dehydrated amorphous SiO2 with 1.4 free OH groups per nm² and strained, exposed Si atoms, bis(ethylbenzene)molybdenum adsorbed, slab cell with a surface area of 1.45 nm² | r2SCAN+rVV10 (remark: one patch of a glass that a learned potential made; the slab has a lower form) | minimum Mo(molecule)–Si(surface) distance 2.84 angstrom | maximum fractional increase in the molecule's Mo-C bond length upon adsorption 5 % | sum of the Bader net atomic charges over the adsorbed molecule 0.70 e
bare C54-TiSi2(001), bis(ethylbenzene)molybdenum adsorbed, 1.57 nm² cell | r2SCAN+rVV10 (remark: the adsorbed molecule has a nearly broken bond; the slab has a lower form) | minimum Mo(molecule)–Si(surface) distance 2.49 angstrom | minimum H(molecule)–Ti(surface) distance 1.92 angstrom | minimum C(molecule)–Ti(surface) distance 2.42 angstrom | maximum fractional increase in the molecule's Mo-C bond length upon adsorption 81 % | sum of the Bader net atomic charges over the adsorbed molecule -0.41 e